First-principles data

Calculations on Ga2LaSi2 (space group P-3m1, no. 164) with PET-OMat-S (machine-learned potential) yield a lowest optical-branch frequency at the BZ center (negative for an imaginary mode) of 83.70 cm⁻¹.

With PBEsol, we obtain for Ni4CaO8 (space group R-3m, no. 166) (-1% [0001] uniaxial strain) a lowest optical-branch frequency at the BZ center (negative for an imaginary mode) of 140.4 cm⁻¹.

Calculations on CuCoW (space group Imm2, no. 44) (at the lattice parameters of WCoPt) with PBEsol yield a lowest optical-branch frequency at the BZ center (negative for an imaginary mode) of 112.9 cm⁻¹.

With rVV10, we obtain for CsPN2 (space group Fd-3m, no. 227) a lowest optical-branch frequency at the BZ center (negative for an imaginary mode) of 146.1 cm⁻¹.

With r²SCAN, we obtain for HgAcO6I (space group P312, no. 149) a lowest optical-branch frequency at the BZ center (negative for an imaginary mode) of -30.80 cm⁻¹, a mean high-frequency relative permittivity of 3.831, a directionally averaged long-wavelength refractive index of 1.957 and an optical anisotropy Δn (ne − no) of -0.146.

Calculations on Mn2ZrO6 (space group P-31m, no. 162) (under 5 GPa pressure) with MACE-MPA-0 (machine-learned potential) (remark: not the ground state) yield a lowest optical-branch frequency at the BZ center (negative for an imaginary mode) of 159.0 cm⁻¹.

Calculations on Sb4S3SeTe2 (space group R3m) (+3.6% shear strain between [11-20] and [1-100]) with PET-MAD-S 1.6+D3(BJ) (machine-learned potential) yield a lowest optical-branch frequency at the BZ center (negative for an imaginary mode) of 17.29 cm⁻¹.

With PBEsol, we obtain for MgBeGe2As4 (space group I-42m, no. 121) a lowest optical-branch frequency at the BZ center (negative for an imaginary mode) of 74.68 cm⁻¹.

Calculations on Zn2AuMg (space group I4/mmm, no. 139) (at the lattice parameters of MgPdZn2) with HSE06 yield a lowest optical-branch frequency at the BZ center (negative for an imaginary mode) of 106.2 cm⁻¹.

With r²SCAN, we obtain for RuIr2 (space group Immm, no. 71) a lowest optical-branch frequency at the BZ center (negative for an imaginary mode) of 129.4 cm⁻¹, a λ of 0.505 and a 300 K electron mean free path of 6.872 nm.

With PBEsol, we obtain for HgCa2NSb (space group P4/mmm, no. 123) a lowest optical-branch frequency at the BZ center (negative for an imaginary mode) of 37.87 cm⁻¹.

With PBEsol, we obtain for orthorhombic NiGe (space group Pnma) a lowest optical-branch frequency at the BZ center (negative for an imaginary mode) of 105.8 cm⁻¹.

With PBEsol, we obtain for SnAl2SrSi (space group I4mm, no. 107) a lowest optical-branch frequency at the BZ center (negative for an imaginary mode) of 91.41 cm⁻¹, a phonon-limited basal-plane resistivity at room temperature of 33.27 uOhm cm, a ρc (phonon-limited, 300 K) of 36.24 uOhm cm, a λ of 0.566 and a 300 K electron mean free path of 6.400 nm.

With PET-OMAD-S (machine-learned potential), we obtain for AgSnF6 (space group P-1) (+3% biaxial strain in the (001) plane, other dimensions held) a lowest optical-branch frequency at the BZ center (negative for an imaginary mode) of 60.24 cm⁻¹.

With PBEsol, we obtain for Na2KSb (space group Fm-3m, no. 225) a lowest optical-branch frequency at the BZ center (negative for an imaginary mode) of 91.46 cm⁻¹, a direction-averaged lattice contribution to the thermal conductivity at room temperature of 1.189 W m⁻¹ K⁻¹ and a direction-averaged lattice contribution to the thermal conductivity at room temperature with every element isotopically pure of 1.191 W m⁻¹ K⁻¹.

Calculations on open-framework Si (Si24) (space group Cmcm, no. 63) (-0.8% [010] uniaxial strain) with HSE06 yield a lowest optical-branch frequency at the BZ center (negative for an imaginary mode) of 60.64 cm⁻¹.